Calculated properties

compound, space group, case, functional, result
triclinic Si3Ge5O16, P1, at 3 GPa, rigid-ion Morse (force field), atomic volume 12.7 Å³ per atom
tetragonal In4GeS3, I4/mmm, -, MACE-MPA-0 (machine-learned potential), K0 64 GPa
hexagonal MgHgSe2, P-6m2, -, GGA-PBEsol, C33 67.59 GPa; C44 15.67 GPa; Poisson's ratio (Hill) 0.389; polycrystalline longitudinal sound velocity 3.417 km s⁻¹; transverse acoustic velocity vT in polycrystalline form 1.456 km s⁻¹; elastic Debye temperature θD 164.5 K
Sr6Ga2O, Fm-3m, -, r²SCAN, atomic volume 32.1 Å³ per atom
tetragonal Ti5Co4Al, P4/mmm, -, rMS-RPBEl, density of states within about 0.2 eV of the Fermi energy 0.730 states/eV per atom; degree of spin polarisation around EF 34.63 %; maximum atom-resolved spin moment 1.097 μB
monoclinic Sr3Ca3Ge10, C2, -, HSE12s, atomic volume 24.5 Å³ per atom
PdPt4, C2/m, -, HSE, density of states within about 0.2 eV of the Fermi energy 1.245 states/eV per atom
trigonal CoNi3Cu2, P3m1, -, MACE-MPA-0 (machine-learned potential), enthalpy of formation 0.00 eV per atom
tetragonal MgScAl6, P4/mmm, "biaxial ε∥ = -0.5%, (001) plane", PET-OMAD-S (machine-learned potential), energy relative to the unstrained structure 0.375 meV atom⁻¹; mean in-plane stress σ∥ (positive = tensile) -0.706 GPa
trigonal Ga4AlBAs6, P3m1, -, GFN1-xTB (tight binding), K0 68 GPa
Ta4RhAl, I422, -, MACE-MPA-0 (machine-learned potential), lowest zone-centre optic mode frequency (negative when imaginary) 72.03 cm⁻¹
monoclinic Cu2Ga2SiGeSe8, C2, -, HSE, calculated direct band gap 2.146 eV
L12 MnPt3, Pm-3m, -, r²SCAN, density of states within about 0.2 eV of the Fermi energy 0.709 states/eV per atom; average Fermi velocity 4.586 10⁵ m/s; degree of spin polarisation around EF 20.85 %; Hill-averaged shear modulus GH 95.83 GPa; polycrystalline Young's modulus (Hill) 252.2 GPa; C11 319.5 GPa
scheelite-type barium molybdate(VI), I41/a, -3% [100] uniaxial strain, GGA-PBEsol, mh* (harmonic average over directions) 2.795 m_0; energy relative to the unstrained structure 2.436 meV atom⁻¹; stress along the uniaxial loading direction (positive for tension) -1.486 GPa
tetragonal MnPd3Ni4, I4/mmm, -, rVV10, "density of states within about 0.2 eV of the Fermi energy 1.197 states/eV per atom; degree of spin polarisation around EF -46.89 %; maximum atom-resolved spin moment 3.576 μB; E_MCA (positive: easy axis, negative: easy plane) -0.063 meV atom⁻¹; MCA energy density (+ easy axis, − easy plane) -0.762 MJ/m³; orbital magnetic moment μL of the most magnetic species 0.019 μB"
TiW2Mn, P4/nmm, -1.2% biaxial strain in the (001) plane, vdW-DF, density of states within about 0.2 eV of the Fermi energy 0.607 states/eV per atom